DFT results

When magnesium iridium cobalt boride (Mg₂Ir₅CoB₂) (No. 127) is calculated with PBE, the net moment is 0.3 μB/atom.

When iron cobalt sulfide (FeCoS₂) (No. 166) is calculated with LDA, the net moment is 0.8 μB/atom.